* SrCoPuO5 in C2/c: r²SCAN+U electron effective mass at 3° from the c axis 3.0 m_0, b-axis electron effective mass 4.0 m_0, electron eff. mass (3° off the (100) normal) 6.3 m_0
* monoclinic Ti5BaO11 in P2_1/c: r2SCAN meta-GGA electron effective mass at 22° from the c axis 2.2 m_0, b-axis electron effective mass 3.2 m_0, electron eff. mass (22° off the (100) normal) 6.2 m_0